Calculated properties

Q: What does DFT-r2SCAN give for an O atom (bonded to 3 In and 1 Zn; to 2 In and 2 Zn without the defect; 2.66 Å from the defect) at interstitial H (charge -1; as H on metal; nearest metals Zn at 1.7 Å, In at 1.8 Å, Zn at 2.9 Å, Ga at 3.2 Å and In at 3.4 Å) in amorphous InGaZnO4 cooled from the melt at 270 K/ps (remark: not checked against measurements; a learned potential made the glass; usually not the lowest form at this charge; includes a lasting rearrangement of the glass; without the cell's charged background, about 0.2 eV higher per unit of positive charge; with the core hole its sign may differ)?
A: The initial-state contribution to the O 1s binding energy shift from the average over O atoms in the defect-free film is -0.41 eV and the initial-state O 1s core-level binding energy shift relative to the same atom in the defect-free structure is -0.78 eV.